First-principles data

Task: estimate the DFT (LDA) result for ordered Ga$_{0.25}$Al$_{0.75}$P (space group Cc) (remark: doubtful).
Answer: electron effective mass 0.34 m_e